We ran r2SCAN on Zr2CuAu in P4mm and found that its number of electrons in occupied 4d states per Zr atom is 3.1, its band center ε_4d − E_F of occupied Zr states is -1.76 eV, its number of electrons in occupied 3d states per Cu atom is 9.7, its band center ε_3d − E_F of occupied Cu states is -3.17 eV, its number of electrons in occupied 5d states per Au atom is 9.5 and its band center ε_5d − E_F of occupied Au states is -5.38 eV.
When La4SbSe3 in Cmmm is calculated with r²SCAN+rVV10, the number of electrons in occupied 5d states per La atom is 2.1, the number of electrons in occupied 4f states per La atom is 0.2, the band center ε_4f − E_F of occupied La states is -2.19 eV, the number of electrons in occupied 5s states per Sb atom is 1.4, the band center ε_5s − E_F of occupied Sb states is -9.39 eV and the number of electrons in occupied 5p states per Sb atom is 3.7.
When Ag2CdSnTe4 in I-42m is calculated with r²SCAN+rVV10, the number of electrons in occupied 5p states per Sn atom is 2.2, the number of electrons in occupied 5s states per Te atom is 1.8, the mean energy of the filled tellurium 5s states measured from the valence band edge is -11.38 eV, the number of electrons in occupied 5p states per Te atom is 4.6 and the mean energy of the filled tellurium 5p states measured from the valence band edge is -2.70 eV.
We ran r2SCAN on CsMgInF6 in Imma and found that its number of electrons in occupied 2p states per F atom is 5.7 and its mean energy of the filled fluorine 2p states measured from the valence band edge is -1.59 eV.
We ran r2SCAN on TiNiGe in Pnma and found that its number of electrons in occupied 4p states per Ge atom is 3.3 and its band center ε_4p − E_F of occupied Ge states is -3.70 eV.
We ran r2SCAN on AuHfN in I4/mmm and found that its number of electrons in occupied 5d states per Au atom is 9.6, its band center ε_5d − E_F of occupied Au states is -5.01 eV, its number of electrons in occupied 5d states per Hf atom is 2.2, its band center ε_5d − E_F of occupied Hf states is -4.84 eV, its number of electrons in occupied 2p states per N atom is 4.1 and its band center ε_2p − E_F of occupied N states is -4.50 eV.
When BiUVO6 in P-31c is calculated with r²SCAN+U, the number of electrons in occupied 5f states per U atom is 2.4, the mean energy of the filled uranium 5f states measured from the valence band edge is -3.29 eV, the number of electrons in occupied 3d states per V atom is 3.1, the mean energy of the filled vanadium 3d states measured from the valence band edge is -2.29 eV, the number of electrons in occupied 2p states per O atom is 4.7 and the mean energy of the filled oxygen 2p states measured from the valence band edge is -3.83 eV.
We ran r²SCAN+rVV10 on Tl3Ac2SbTe6 in C2/m and found that its number of electrons in occupied 6s states per Tl atom is 1.9, its mean energy of the filled thallium 6s states measured from the valence band edge is -4.78 eV, its number of electrons in occupied 6p states per Tl atom is 1.1, its number of electrons in occupied 6d states per Ac atom is 1.9, its number of electrons in occupied 5f states per Ac atom is 0.4 and its mean energy of the filled actinium 5f states measured from the valence band edge is -3.10 eV.
We ran r2SCAN on YPtZn in Cmcm and found that its number of electrons in occupied 4d states per Y atom is 2.2, its band center ε_4d − E_F of occupied Y states is -2.63 eV, its number of electrons in occupied 5d states per Pt atom is 9.1, its band center ε_5d − E_F of occupied Pt states is -3.57 eV, its number of electrons in occupied 3d states per Zn atom is 10 and its band center ε_3d − E_F of occupied Zn states is -7.47 eV.
We ran r²SCAN+rVV10 on Tl2Cu2ThSe4 in C2/m and found that its number of electrons in occupied 6s states per Tl atom is 1.9, its mean energy of the filled thallium 6s states measured from the valence band edge is -5.07 eV, its number of electrons in occupied 6p states per Tl atom is 0.9, its number of electrons in occupied 3d states per Cu atom is 9.8, its mean energy of the filled copper 3d states measured from the valence band edge is -2.04 eV and its number of electrons in occupied 6d states per Th atom is 2.4.
We ran r²SCAN+rVV10 on La3BiSe6 in Cmc21 and found that its number of electrons in occupied 5d states per La atom is 1.8, its number of electrons in occupied 4f states per La atom is 0.2, its mean energy of the filled lanthanum 4f states measured from the valence band edge is -1.04 eV, its number of electrons in occupied 6s states per Bi atom is 1.9, its mean energy of the filled bismuth 6s states measured from the valence band edge is -10.24 eV and its number of electrons in occupied 6p states per Bi atom is 2.3.
When Fr2TlVF6 in R-3m is calculated with r²SCAN+U, the number of electrons in occupied 6s states per Tl atom is 1.9, the mean energy of the filled thallium 6s states measured from the valence band edge is -3.87 eV, the number of electrons in occupied 6p states per Tl atom is 0.5, the mean energy of the filled thallium 6p states measured from the valence band edge is -5.83 eV, the number of electrons in occupied 3d states per V atom is 2.9 and the mean energy of the filled vanadium 3d states measured from the valence band edge is -2.24 eV.
When YAg2SbS4 in P2/m is calculated with r2SCAN, the number of electrons in occupied 3p states per S atom is 4.8 and the mean energy of the filled sulfur 3p states measured from the valence band edge is -3.51 eV.
We ran r2SCAN on CaY2S3 in P-3m1 and found that its number of electrons in occupied 4d states per Y atom is 2.2, its number of electrons in occupied 3p states per S atom is 4.9 and its band center ε_3p − E_F of occupied S states is -5.27 eV.
When Y8InSb3Te4 in R-3m is calculated with r²SCAN+rVV10, the number of electrons in occupied 5s states per Sb atom is 1.5, the band center ε_5s − E_F of occupied Sb states is -9.86 eV, the number of electrons in occupied 5p states per Sb atom is 3.9, the band center ε_5p − E_F of occupied Sb states is -2.92 eV, the number of electrons in occupied 5s states per Te atom is 1.6 and the band center ε_5s − E_F of occupied Te states is -12.56 eV.
When LaNiZnAl in R3m is calculated with r2SCAN, the number of electrons in occupied 3d states per Zn atom is 9.9, the band center ε_3d − E_F of occupied Zn states is -7.63 eV, the number of electrons in occupied 3p states per Al atom is 2.7 and the band center ε_3p − E_F of occupied Al states is -2.65 eV.
We ran r²SCAN+rVV10 on C10H12ClN3O in P-1 and found that its number of electrons in occupied 2p states per C atom is 2.7, its mean energy of the filled carbon 2p states measured from the valence band edge is -4.75 eV, its number of electrons in occupied 1s states per H atom is 0.6, its mean energy of the filled hydrogen 1s states measured from the valence band edge is -5.55 eV, its number of electrons in occupied 2p states per O atom is 4.7 and its mean energy of the filled oxygen 2p states measured from the valence band edge is -2.79 eV.
When UHfSe4 in C2/m is calculated with r²SCAN+rVV10, the number of electrons in occupied 6d states per U atom is 2.4, the number of electrons in occupied 5f states per U atom is 2.9, the band center ε_5f − E_F of occupied U states is -1.16 eV, the number of electrons in occupied 5d states per Hf atom is 2.6, the number of electrons in occupied 4p states per Se atom is 4.4 and the band center ε_4p − E_F of occupied Se states is -3.10 eV.
When Hf2Ir in Fd-3m is calculated with r2SCAN, the number of electrons in occupied 5d states per Hf atom is 3.0, the band center ε_5d − E_F of occupied Hf states is -2.53 eV, the number of electrons in occupied 5d states per Ir atom is 7.9 and the band center ε_5d − E_F of occupied Ir states is -3.32 eV.
When Zr2MoPt in P4/mmm is calculated with r2SCAN, the number of electrons in occupied 4d states per Zr atom is 3.0, the band center ε_4d − E_F of occupied Zr states is -2.23 eV, the number of electrons in occupied 4d states per Mo atom is 5.4, the band center ε_4d − E_F of occupied Mo states is -1.51 eV, the number of electrons in occupied 5d states per Pt atom is 8.9 and the band center ε_5d − E_F of occupied Pt states is -3.92 eV.
When Sc6ZnSb2 in P-62m is calculated with r2SCAN, the number of electrons in occupied 5p states per Sb atom is 4.1 and the band center ε_5p − E_F of occupied Sb states is -3.44 eV.
We ran r2SCAN on Pd15CuBi4 in P4/mmm and found that its number of electrons in occupied 4d states per Pd atom is 9.4, its band center ε_4d − E_F of occupied Pd states is -2.79 eV, its number of electrons in occupied 3d states per Cu atom is 9.8, its band center ε_3d − E_F of occupied Cu states is -1.90 eV, its number of electrons in occupied 6s states per Bi atom is 1.7 and its band center ε_6s − E_F of occupied Bi states is -11.46 eV.
When ZnMnGa4S8 in C2 is calculated with r2SCAN, the number of electrons in occupied 3d states per Zn atom is 10, the mean energy of the filled zinc 3d states measured from the valence band edge is -6.26 eV, the number of electrons in occupied 3d states per Mn atom is 5.3, the mean energy of the filled manganese 3d states measured from the valence band edge is -2.23 eV, the number of electrons in occupied 4s states per Ga atom is 1.0 and the mean energy of the filled gallium 4s states measured from the valence band edge is -7.68 eV.
We ran r²SCAN+rVV10 on BaSrMgAs2 in Cmc21 and found that its number of electrons in occupied 5p states per Ba atom is 6.0, its mean energy of the filled barium 5p states measured from the valence band edge is -13.19 eV, its number of electrons in occupied 4s states per As atom is 1.8, its mean energy of the filled arsenic 4s states measured from the valence band edge is -9.41 eV, its number of electrons in occupied 4p states per As atom is 5.0 and its mean energy of the filled arsenic 4p states measured from the valence band edge is -1.32 eV.